Simulation summary

When a Zn atom (bonded to 5 O; to 4 O without the defect; 2.64 Å from the defect) at interstitial H (charge -1; as a hydroxyl; nearest metals Ga at 2.5 Å, Zn at 2.6 Å, Zn at 2.6 Å, Zn at 2.9 Å and Ga at 2.9 Å) in amorphous In-Ga-Zn oxide (In:Ga:Zn = 1:1:4) is calculated with r2SCAN (remark: not checked against measurements; a learned potential made the glass; it may ionize in a larger cell; metals trap two of the electrons, and in HSE06 such forms are almost never as stable as charge +1; without the cell's charged background, about 0.2 eV higher per unit of positive charge; with the core hole its sign may differ), the initial-state Zn 1s core-level shift (CLS) from the mean Zn binding energy in the defect-free film is -0.20 eV and the defect-induced initial-state shift in the Zn 1s binding energy of the same atom is -0.23 eV.
When a Zn atom (bonded to 4 O; 3.63 Å from the defect) at an O vacancy (charge +2; the missing O was bonded to 1 In and 2 Zn; nearest metals Zn at 2.2 Å, In at 2.2 Å, Zn at 2.2 Å, Zn at 2.5 Å and Zn at 2.8 Å) in indium zinc oxide (amorphous, 1 In per 3 Zn) is calculated with r2SCAN (remark: not checked against measurements; a learned potential made the glass; without the cell's charged background, about 0.2 eV higher per unit of positive charge; with the core hole its sign may differ), the initial-state Zn 1s core-level shift (CLS) from the mean Zn binding energy in the defect-free film is -0.34 eV and the defect-induced initial-state shift in the Zn 1s binding energy of the same atom is -0.10 eV.
When a Zn atom (bonded to 5 O; 2.13 Å from the defect) at an O vacancy holding one H (charge -1; as H on metal; the missing O was bonded to 2 In, 1 Ga and 1 Zn; nearest metals In at 2.1 Å, Zn at 2.1 Å, Ga at 2.3 Å, In at 2.9 Å and Ga at 3.4 Å) in non-crystalline In–Ga–Zn oxide with [In]:[Ga]:[Zn] = 2:3:1 is calculated with r2SCAN (remark: not checked against measurements; a learned potential made the glass; it may ionize in a larger cell; metals trap two of the electrons, and in HSE06 such forms are almost never as stable as charge +1; without the cell's charged background, about 0.2 eV higher per unit of positive charge; with the core hole its sign may differ), the initial-state Zn 1s core-level shift (CLS) from the mean Zn binding energy in the defect-free film is -0.56 eV and the defect-induced initial-state shift in the Zn 1s binding energy of the same atom is -0.12 eV.
When a Zn atom (bonded to 4 O; 2.65 Å from the defect) at interstitial H (charge -1; as a hydroxyl; nearest metals Zn at 2.5 Å, Zn at 2.6 Å, Zn at 2.7 Å, Zn at 2.8 Å and Zn at 2.9 Å) in indium zinc oxide (amorphous, 1 In per 2 Zn) is calculated with r2SCAN (remark: not checked against measurements; a learned potential made the glass; it may ionize in a larger cell; metals trap two of the electrons, and in HSE06 such forms are almost never as stable as charge +1; includes a lasting rearrangement of the glass; without the cell's charged background, about 0.2 eV higher per unit of positive charge; with the core hole its sign may differ), the initial-state Zn 1s core-level shift (CLS) from the mean Zn binding energy in the defect-free film is 0.81 eV and the defect-induced initial-state shift in the Zn 1s binding energy of the same atom is 0.37 eV.
We ran r2SCAN on a Zn atom (bonded to 4 O and 1 H; to 5 O without the defect; 1.87 Å from the defect) at an O vacancy with one H 3.6 Å away (charge -1; as H on metal; the missing O was bonded to 3 In and 1 Zn; the metals nearest to the vacant site are In at 1.7 Å, In at 2.0 Å, In at 2.3 Å, In at 3.5 Å and In at 3.9 Å) in non-crystalline In–Ga–Zn oxide with [In]:[Ga]:[Zn] = 10:1:1 (remark: not checked against measurements; a learned potential made the glass; it may ionize in a larger cell; metals trap two of the electrons, and in HSE06 such forms are almost never as stable as charge +1; without the cell's charged background, about 0.2 eV higher per unit of positive charge; with the core hole its sign may differ) and found that its initial-state Zn 1s core-level shift (CLS) from the mean Zn binding energy in the defect-free film is 0.48 eV and its defect-induced initial-state shift in the Zn 1s binding energy of the same atom is 0.51 eV.
When a Zn atom (bonded to 4 O; 3.99 Å from the defect) at an O vacancy holding two H (charge +2; as one H on metal and a hydroxyl; the missing O was bonded to 1 Ga and 3 Zn; nearest metals Ga at 1.7 Å, Zn at 2.3 Å, Zn at 2.8 Å, Zn at 3.0 Å and Zn at 3.4 Å) in gallium zinc oxide (amorphous, 1 Ga per 2 Zn) is calculated with r2SCAN (remark: not checked against measurements; a learned potential made the glass; without the cell's charged background, about 0.2 eV higher per unit of positive charge; with the core hole its sign may differ), the initial-state Zn 1s core-level shift (CLS) from the mean Zn binding energy in the defect-free film is -0.07 eV and the defect-induced initial-state shift in the Zn 1s binding energy of the same atom is 0.03 eV.
We ran r2SCAN on a Zn atom (bonded to 4 O; to 5 O without the defect; 2.55 Å from the defect) at an O vacancy (charge +2; the missing O was bonded to 2 In and 2 Zn; nearest metals Zn at 2.2 Å, In at 2.2 Å, Zn at 2.6 Å, In at 2.6 Å and Ga at 3.3 Å) in amorphous In-Ga-Zn oxide (In:Ga:Zn = 5:1:6) (remark: not checked against measurements; a learned potential made the glass; without the cell's charged background, about 0.2 eV higher per unit of positive charge; with the core hole its sign may differ) and found that its initial-state Zn 1s core-level shift (CLS) from the mean Zn binding energy in the defect-free film is 0.21 eV and its defect-induced initial-state shift in the Zn 1s binding energy of the same atom is 0.18 eV.
We ran r2SCAN on a Zn atom (bonded to 4 O; 3.34 Å from the defect) at interstitial H (charge +1; as a hydroxyl; nearest metals Ga at 2.2 Å, Ga at 2.4 Å, Ga at 2.6 Å, Ga at 3.1 Å and Zn at 3.3 Å) in gallium zinc oxide (amorphous, 2 Ga per 1 Zn) (remark: not checked against measurements; a learned potential made the glass; without the cell's charged background, about 0.2 eV higher per unit of positive charge; with the core hole its sign may differ) and found that its initial-state Zn 1s core-level shift (CLS) from the mean Zn binding energy in the defect-free film is -0.48 eV and its defect-induced initial-state shift in the Zn 1s binding energy of the same atom is 0.15 eV.
When a Zn atom (bonded to 4 O; 2.66 Å from the defect) at interstitial H (charge -1; as a hydroxyl; nearest metals Ga at 2.3 Å, Zn at 2.4 Å, Zn at 2.6 Å, Zn at 2.7 Å and Zn at 2.9 Å) in gallium zinc oxide (amorphous, 1 Ga per 1 Zn) is calculated with r2SCAN (remark: not checked against measurements; a learned potential made the glass; metals trap two of the electrons; without the cell's charged background, about 0.2 eV higher per unit of positive charge; with the core hole its sign may differ), the initial-state Zn 1s core-level shift (CLS) from the mean Zn binding energy in the defect-free film is 0.26 eV and the defect-induced initial-state shift in the Zn 1s binding energy of the same atom is 0.23 eV.
We ran r2SCAN on a Zn atom (bonded to 4 O; to 5 O without the defect; 3.94 Å from the defect) at an O vacancy with one H 2.2 Å away (charge -1; as H on metal; the missing O was bonded to 2 Ga and 1 Zn; the metals nearest to the vacant site are Ga at 1.4 Å, Ga at 1.6 Å, Zn at 2.4 Å, Ga at 2.7 Å and Zn at 3.1 Å) in gallium zinc oxide (amorphous, 5 Ga per 1 Zn) (remark: not checked against measurements; a learned potential made the glass; metals trap two of the electrons; without the cell's charged background, about 0.2 eV higher per unit of positive charge; with the core hole its sign may differ) and found that its initial-state Zn 1s core-level shift (CLS) from the mean Zn binding energy in the defect-free film is -0.16 eV and its defect-induced initial-state shift in the Zn 1s binding energy of the same atom is -0.07 eV.
When a Zn atom (bonded to 4 O; 1.92 Å from the defect) at an O vacancy (charge 0; the missing O was bonded to 2 In and 2 Zn; nearest metals In at 1.7 Å, Zn at 1.9 Å, Zn at 2.1 Å, In at 2.9 Å and Zn at 3.2 Å) in indium zinc oxide (amorphous, 1 In per 5 Zn) is calculated with r2SCAN (remark: not checked against measurements; a learned potential made the glass; it may ionize in a larger cell; with the core hole its sign may differ), the initial-state Zn 1s core-level shift (CLS) from the mean Zn binding energy in the defect-free film is 0.24 eV and the defect-induced initial-state shift in the Zn 1s binding energy of the same atom is 0.39 eV.
When a Zn atom (bonded to 4 O; 2.82 Å from the defect) at interstitial H (charge +1; as a hydroxyl; nearest metals Zn at 2.6 Å, In at 2.6 Å, Ga at 2.6 Å, In at 2.7 Å and Zn at 2.8 Å) in a-InGaZnO4 is calculated with r2SCAN (remark: not checked against measurements; a learned potential made the glass; includes a lasting rearrangement of the glass; without the cell's charged background, about 0.2 eV higher per unit of positive charge; with the core hole its sign may differ), the initial-state Zn 1s core-level shift (CLS) from the mean Zn binding energy in the defect-free film is -0.24 eV and the defect-induced initial-state shift in the Zn 1s binding energy of the same atom is -0.19 eV.
When a Zn atom (bonded to 4 O; 2.37 Å from the defect) at interstitial H (charge -1; as a hydroxyl; nearest metals Zn at 2.4 Å, In at 2.6 Å, In at 2.7 Å, Zn at 2.8 Å and In at 2.9 Å) in indium zinc oxide (amorphous, 2 In per 1 Zn) is calculated with r2SCAN (remark: not checked against measurements; a learned potential made the glass; it may ionize in a larger cell; metals trap two of the electrons, and in HSE06 such forms are almost never as stable as charge +1; includes a lasting rearrangement of the glass; without the cell's charged background, about 0.2 eV higher per unit of positive charge; with the core hole its sign may differ), the initial-state Zn 1s core-level shift (CLS) from the mean Zn binding energy in the defect-free film is -0.17 eV and the defect-induced initial-state shift in the Zn 1s binding energy of the same atom is 0.29 eV.
When a Zn atom (bonded to 4 O; 3.74 Å from the defect) at interstitial H (charge -1; as a hydroxyl; nearest metals Ga at 2.3 Å, Zn at 2.4 Å, Zn at 2.7 Å, In at 2.8 Å and Ga at 2.8 Å) in non-crystalline In–Ga–Zn oxide with [In]:[Ga]:[Zn] = 1:3:2 is calculated with r2SCAN (remark: not checked against measurements; a learned potential made the glass; metals trap two of the electrons, and in HSE06 such forms are almost never as stable as charge +1; includes a lasting rearrangement of the glass; without the cell's charged background, about 0.2 eV higher per unit of positive charge; with the core hole its sign may differ), the initial-state Zn 1s core-level shift (CLS) from the mean Zn binding energy in the defect-free film is 0.03 eV and the defect-induced initial-state shift in the Zn 1s binding energy of the same atom is 0.43 eV.
When a Zn atom (bonded to 3 O and 1 H; to 4 O without the defect; 1.69 Å from the defect) at an O vacancy with one H 2.2 Å away (charge -1; as H on metal; the missing O was bonded to 2 In and 1 Zn; the metals nearest to the vacant site are In at 1.6 Å, Zn at 1.7 Å, In at 2.4 Å, Ga at 3.3 Å and In at 3.5 Å) in amorphous In-Ga-Zn oxide (In:Ga:Zn = 3:1:1) is calculated with r2SCAN (remark: not checked against measurements; a learned potential made the glass; it may ionize in a larger cell; metals trap two of the electrons, and in HSE06 such forms are almost never as stable as charge +1; without the cell's charged background, about 0.2 eV higher per unit of positive charge; with the core hole its sign may differ), the initial-state Zn 1s core-level shift (CLS) from the mean Zn binding energy in the defect-free film is 0.60 eV and the defect-induced initial-state shift in the Zn 1s binding energy of the same atom is 0.57 eV.
We ran r2SCAN on a Zn atom (bonded to 4 O; 3.86 Å from the defect) at an O vacancy with one H 2.2 Å away (charge -1; as H on metal; the missing O was bonded to 3 In and 1 Ga; the metals nearest to the vacant site are Ga at 1.6 Å, In at 2.2 Å, In at 2.5 Å, In at 2.5 Å and Ga at 3.4 Å) in amorphous In-Ga-Zn oxide (In:Ga:Zn = 2:1:2) (remark: not checked against measurements; a learned potential made the glass; it may ionize in a larger cell; metals trap two of the electrons, and in HSE06 such forms are almost never as stable as charge +1; without the cell's charged background, about 0.2 eV higher per unit of positive charge; with the core hole its sign may differ) and found that its initial-state Zn 1s core-level shift (CLS) from the mean Zn binding energy in the defect-free film is -0.13 eV and its defect-induced initial-state shift in the Zn 1s binding energy of the same atom is -0.39 eV.
We ran r2SCAN on a Zn atom (bonded to 4 O; 2.70 Å from the defect) at interstitial H (charge -1; as a hydroxyl; nearest metals Zn at 2.7 Å, In at 2.7 Å, In at 3.1 Å, Zn at 3.2 Å and Ga at 3.3 Å) in non-crystalline In–Ga–Zn oxide with [In]:[Ga]:[Zn] = 1:4:1 (remark: not checked against measurements; a learned potential made the glass; metals trap two of the electrons, and in HSE06 such forms are almost never as stable as charge +1; without the cell's charged background, about 0.2 eV higher per unit of positive charge; with the core hole its sign may differ) and found that its initial-state Zn 1s core-level shift (CLS) from the mean Zn binding energy in the defect-free film is 0.09 eV and its defect-induced initial-state shift in the Zn 1s binding energy of the same atom is -0.04 eV.
We ran r2SCAN on a Zn atom (bonded to 4 O; 2.03 Å from the defect) at an O vacancy (charge +2; the missing O was bonded to 1 Ga and 3 Zn; nearest metals Zn at 2.0 Å, Zn at 2.5 Å, Zn at 2.8 Å, Zn at 2.8 Å and Ga at 3.0 Å) in non-crystalline In–Ga–Zn oxide with [In]:[Ga]:[Zn] = 1:3:6 (remark: not checked against measurements; a learned potential made the glass; includes a lasting rearrangement of the glass; without the cell's charged background, about 0.2 eV higher per unit of positive charge; with the core hole its sign may differ) and found that its initial-state Zn 1s core-level shift (CLS) from the mean Zn binding energy in the defect-free film is 0.67 eV and its defect-induced initial-state shift in the Zn 1s binding energy of the same atom is 0.57 eV.
We ran r2SCAN on a Zn atom (bonded to 4 O; 2.47 Å from the defect) at interstitial H (charge +1; as a hydroxyl; nearest metals Zn at 2.4 Å, Zn at 2.5 Å, Zn at 2.5 Å, Zn at 2.6 Å and Zn at 2.8 Å) in amorphous Ga-Zn oxide (Ga:Zn = 1:5) (remark: not checked against measurements; a learned potential made the glass; includes a lasting rearrangement of the glass; without the cell's charged background, about 0.2 eV higher per unit of positive charge; with the core hole its sign may differ) and found that its initial-state Zn 1s core-level shift (CLS) from the mean Zn binding energy in the defect-free film is -0.54 eV and its defect-induced initial-state shift in the Zn 1s binding energy of the same atom is 0.15 eV.
When a Zn atom (bonded to 4 O; 3.96 Å from the defect) at interstitial H (charge +1; as a hydroxyl; nearest metals In at 2.7 Å, In at 2.8 Å, Zn at 2.8 Å, Zn at 2.8 Å and Ga at 3.1 Å) in amorphous In-Ga-Zn oxide (In:Ga:Zn = 2:1:3) is calculated with r2SCAN (remark: not checked against measurements; a learned potential made the glass; includes a lasting rearrangement of the glass; without the cell's charged background, about 0.2 eV higher per unit of positive charge; with the core hole its sign may differ), the initial-state Zn 1s core-level shift (CLS) from the mean Zn binding energy in the defect-free film is -0.58 eV and the defect-induced initial-state shift in the Zn 1s binding energy of the same atom is -0.03 eV.
When a Zn atom (bonded to 4 O and 1 H; to 4 O without the defect; 2.08 Å from the defect) at an O vacancy with one H 3.7 Å away (charge -1; as H on metal; the missing O was bonded to 2 Ga and 1 Zn; the metals nearest to the vacant site are Zn at 1.4 Å, In at 1.9 Å, Zn at 2.3 Å, Ga at 3.0 Å and Zn at 3.3 Å) in non-crystalline In–Ga–Zn oxide with [In]:[Ga]:[Zn] = 1:1:2 is calculated with r2SCAN (remark: not checked against measurements; a learned potential made the glass; metals trap two of the electrons, and in HSE06 such forms are almost never as stable as charge +1; without the cell's charged background, about 0.2 eV higher per unit of positive charge; with the core hole its sign may differ), the initial-state Zn 1s core-level shift (CLS) from the mean Zn binding energy in the defect-free film is 0.23 eV and the defect-induced initial-state shift in the Zn 1s binding energy of the same atom is 0.19 eV.
When a Zn atom (bonded to 4 O; 2.34 Å from the defect) at two interstitial H from a split H2 (charge 0; as one H on metal and a hydroxyl; the metals nearest to either H are In at 1.8 Å, Zn at 2.3 Å, In at 2.6 Å, In at 2.8 Å and In at 3.2 Å) in indium zinc oxide (amorphous, 5 In per 1 Zn) is calculated with r2SCAN (remark: not checked against measurements; a learned potential made the glass; with the core hole its sign may differ), the initial-state Zn 1s core-level shift (CLS) from the mean Zn binding energy in the defect-free film is 0.17 eV and the defect-induced initial-state shift in the Zn 1s binding energy of the same atom is 0.25 eV.
We ran r2SCAN on a Zn atom (bonded to 4 O; 3.46 Å from the defect) at an O vacancy holding one H (charge +1; as H on metal; the missing O was bonded to 2 In and 1 Ga; nearest metals In at 1.9 Å, In at 2.1 Å, Ga at 2.7 Å, Ga at 3.1 Å and Ga at 3.4 Å) in amorphous In-Ga-Zn oxide (In:Ga:Zn = 3:2:1) (remark: not checked against measurements; a learned potential made the glass; without the cell's charged background, about 0.2 eV higher per unit of positive charge; with the core hole its sign may differ) and found that its initial-state Zn 1s core-level shift (CLS) from the mean Zn binding energy in the defect-free film is 0.12 eV and its defect-induced initial-state shift in the Zn 1s binding energy of the same atom is -0.04 eV.
We ran r2SCAN on a Zn atom (with a share of the trapped electrons; neighbours O at 2.01, 2.03 and 2.04 Å; nearest metal Zn at 2.66 Å; 1.55 Å from the defect) at an O vacancy (charge 0; the missing O was bonded to 2 In and 2 Zn; nearest metals Zn at 1.6 Å, Zn at 1.7 Å, In at 2.0 Å, In at 2.3 Å and Ga at 3.3 Å) in non-crystalline In–Ga–Zn oxide with [In]:[Ga]:[Zn] = 5:1:3 (remark: not checked against measurements; a learned potential made the glass; the structure isn't a minimum in HSE06; with the core hole its sign may differ) and found that its initial-state Zn 1s core-level shift (CLS) from the mean Zn binding energy in the defect-free film is 1.27 eV and its defect-induced initial-state shift in the Zn 1s binding energy of the same atom is 1.00 eV.